[r2SCAN+U] Ni2FeCrO5 (C2/m, monoclinic): net magnetic moment = 0.00 μB/atom
[r²SCAN] W2NiCu (Pbcm, orthorhombic): net magnetic moment = 0.00 μB/atom
[r2SCAN+rVV10] Cu2Hg2O5 (P1, triclinic): net magnetic moment = 0.00 μB/atom
[r²SCAN] K10LaSi3O12(NO3) (R3): net magnetic moment = 0.00 μB/atom
[r2SCAN+rVV10] Ni2Bi (I4/mmm, tetragonal): net magnetic moment = 0.00 μB/atom
[r²SCAN] Ca2RuSbO7 (Imma): net magnetic moment = 0.00 μB/atom
[r2SCAN+rVV10] NiCuAuSe (Pmm2): net magnetic moment = 0.00 μB/atom
[r2SCAN+rVV10] TiMnAuP (Pm, monoclinic): net magnetic moment = 0.01 μB/atom
[r2SCAN+U] FeMoO4 (ferrous molybdate) (I4_1md, tetragonal): net magnetic moment = 0.00 μB/atom
[r²SCAN] FeIn2Si (P21/m): net magnetic moment = 0.00 μB/atom
[r2SCAN+rVV10] Mn4CN (P4_122, tetragonal): net magnetic moment = 0.00 μB/atom
[r²SCAN] Mg2Ga2O3 (C2/m, monoclinic): net magnetic moment = 0.00 μB/atom
[r2SCAN+rVV10] VCu2Bi (Pm, monoclinic): net magnetic moment = 0.01 μB/atom
[r²SCAN] ScTi3N5 (C2/m): net magnetic moment = 0.00 μB/atom
[r²SCAN] TiNi2Si2Bi (P6_3/mmc, hexagonal): net magnetic moment = 0.00 μB/atom
[r²SCAN] pyrochlore Y2Nb2O7: net magnetic moment = 0.00 μB/atom
[r²SCAN] WNiBe (Pnma): net magnetic moment = 0.00 μB/atom
[r2SCAN+rVV10] Sb2SiS6 (C2/c): net magnetic moment = 0.00 μB/atom
[r²SCAN] Ge2NbO6 (P21/c): net magnetic moment = 0.00 μB/atom
[r²SCAN] Sc2AlSi2 (P4/mbm, tetragonal): net magnetic moment = 0.00 μB/atom
[r²SCAN] Fe3Co2Al8 (I-43m, cubic): net magnetic moment = 0.00 μB/atom
[r²SCAN] MnCo2Ir (P4/mmm, tetragonal): net magnetic moment = 2.17 μB/atom
[r2SCAN+U] NiAsO4 (P2_1/c, monoclinic): net magnetic moment = 0.17 μB/atom
[r2SCAN+rVV10] YBi2SbTe6 (Pm, monoclinic): net magnetic moment = 0.00 μB/atom